Computed values

Compound, System, Method, Remark, Result
"Hf(NMe2)4 adsorbed on hydroxylated anatase TiO2(001), with 4.7 terminal OH per nm²", "molecular adsorption, coverage 0.78 nm⁻²", r²SCAN+rVV10, "the real surface's reconstruction is left out; at best metastable, as a reacted form is lower in r2SCAN+rVV10", "adsorbate charge state from Bader charge analysis (net charge, electron gain negative) 0.46 e; vacuum-level change caused by the adsorbate -0.92 eV"
atomic O adsorbed on α-cristobalite SiO2(101) with 4.9 Si-H per nm², coverage of 0.61 × 10¹⁴ cm⁻², r²SCAN+rVV10, "at best metastable, as a reacted form is lower in r2SCAN+rVV10; a bond of the surface opens", "adsorbate charge state from Bader charge analysis (net charge, electron gain negative) -0.85 e; vacuum-level change caused by the adsorbate -0.02 eV; size of the Hirshfeld-partitioned spin moment on the adsorbed species 0.00 μB"
CHOH adsorbed on O-precovered Mo(110) with 10.7 O atoms per nm², periodic surface cell of 1.12 square nanometres, rev-vdW-DF2, the layer has a lower arrangement that the search missed, sum of net atomic Bader charges over the adsorbate -0.66 e; adsorption-induced work function shift Δφ -0.41 eV; harmonic ν_max of the adsorbate 3444 cm⁻¹
atomic O adsorbed on Rh(111) precovered with 3.0 CH2CHCH2 per nm², 1.01 nm² cell, rev-vdW-DF2, -, sum of net atomic Bader charges over the adsorbate -0.79 e; adsorption-induced work function shift Δφ 0.10 eV; harmonic ν_max of the adsorbate 458 cm⁻¹
atomic H adsorbed on Al/Ni-terminated NiAl(110) precovered with 4.3 I per nm², 0.94 nm² cell, rev-vdW-DF2, -, sum of net atomic Bader charges over the adsorbate -0.44 e; adsorption-induced work function shift Δφ -0.01 eV; harmonic ν_max of the adsorbate 1102 cm⁻¹
TiCl4 on fluorinated α-Al2O3(0001) (5.1 terminal and 5.1 bridging F per nm²), "molecular adsorption, coverage 0.73 nm⁻²", r²SCAN+rVV10, -, "adsorbate charge state from Bader charge analysis (net charge, electron gain negative) 0.01 e; vacuum-level change caused by the adsorbate -0.78 eV"
"GaMe3 adsorbed on Si(100)-(2×1), with one NH2 and one H on each dimer, and every NH2 on the same side of the row", "coverage 0.85 per nm², intact", r²SCAN+rVV10, -, "adsorbate charge state from Bader charge analysis (net charge, electron gain negative) -0.11 e; vacuum-level change caused by the adsorbate 0.62 eV"
CCHCCHCO on the (0001) surface of cobalt, -, rev-vdW-DF2, -, "sum of net atomic Bader charges over the adsorbate -1.45 e; ΔWF on adsorption, 0.85 nm² per adsorbate -0.25 eV; harmonic ν_max of the adsorbate 2994 cm⁻¹"
CH3NHCH2* on Al/Co-terminated CoAl(110), -, rev-vdW-DF2, -, "sum of net atomic Bader charges over the adsorbate -0.53 e; ΔWF on adsorption, 0.91 nm² per adsorbate -1.02 eV; harmonic ν_max of the adsorbate 3328 cm⁻¹"
CH3CHC on Si-terminated hexagonal MoSi2(10-11), -, rev-vdW-DF2, -, "sum of net atomic Bader charges over the adsorbate -1.44 e; ΔWF on adsorption, 1.07 nm² per adsorbate -0.46 eV; harmonic ν_max of the adsorbate 3028 cm⁻¹"
CH3CH(CH3)CH2C(CH3)CH3 on the (10-11) surface of ruthenium, -, rev-vdW-DF2, -, "sum of net atomic Bader charges over the adsorbate -0.19 e; ΔWF on adsorption, 0.93 nm² per adsorbate -0.88 eV; harmonic ν_max of the adsorbate 3042 cm⁻¹"
Ti(CH3CH(CH3)O) adsorbed on Si-terminated C54-TiSi2(111), -, rev-vdW-DF2, -, "sum of net atomic Bader charges over the adsorbate 0.89 e; ΔWF on adsorption, 1.36 nm² per adsorbate -0.43 eV; harmonic ν_max of the adsorbate 3023 cm⁻¹"
PF2 on Mo/N-terminated β-Mo2N(001), -, rev-vdW-DF2, "some starts fell apart, so it may be short-lived", "sum of net atomic Bader charges over the adsorbate -0.62 e; ΔWF on adsorption, 1.08 nm² per adsorbate 0.48 eV; harmonic ν_max of the adsorbate 738 cm⁻¹"
adsorbed SiHOCH(CH2N(CH3)2)(CH3) on the Ni/Si-terminated (111) surface of NiSi, -, rev-vdW-DF2, the surface itself rearranges, "sum of net atomic Bader charges over the adsorbate -0.37 e; ΔWF on adsorption, 1.16 nm² per adsorbate -1.65 eV; harmonic ν_max of the adsorbate 3051 cm⁻¹"
TiNCl2 adsorbed on N/Ti-terminated TiN(100), -, rev-vdW-DF2, -, "sum of net atomic Bader charges over the adsorbate -0.79 e; ΔWF on adsorption, 1.07 nm² per adsorbate 1.00 eV; harmonic ν_max of the adsorbate 841 cm⁻¹"
CH2NCH2 on the (111) surface of iridium, -, rev-vdW-DF2, -, "sum of net atomic Bader charges over the adsorbate -0.21 e; ΔWF on adsorption, 1.03 nm² per adsorbate -0.76 eV; harmonic ν_max of the adsorbate 3043 cm⁻¹"